DFT results

Q: What does PBEsol give for a neutral V_Sr center in tetragonal Ge2RhSiSr in I4mm (supercell of 45 atoms)?
A: The density of states within about 0.4 eV of the Fermi energy is 0.399 states/eV per atom.